Computed values

[r2SCAN+rVV10] Mg4ReN5 [#87]: net spin moment = 0.00 μB per atom
[PBEsol] Ca2PdPt2 [Immm]: volume per atom = 20.4 Å^3/atom
[GW (G₀W₀@r2SCAN)] Ca2MgN2 [#60]: computed bandgap energy = 2.74 eV
[HSE06] glaserite-type K1.5Na0.5MoO4 [#164] (remark: without LO-TO splitting): highest phonon wavenumber at q = 0 (without LO–TO splitting) = 955 1/cm
[r2SCAN+rVV10] Na2PbSe2 [P-3m1]: dimensionless Fröhlich parameter α (electrons) = 2.00, Fröhlich polaron binding energy for electrons = 34.8 meV, dimensionless Fröhlich parameter α (holes) = 3.23, Fröhlich polaron binding energy for holes = 56.5 meV, average LO phonon energy = 17 meV, total (electronic + ionic) dielectric constant used for polaron modeling = 34.5
[r2SCAN, averaged at 300 K] RbAgTe [#198]: avg. mh* = 1.33 m_e
[r2SCAN+rVV10] RbSbCl6 [#15]: net spin moment = 0.00 μB per atom
[r2SCAN] RbB5C [#129]: formation energy from the elements = -0.11 eV/atom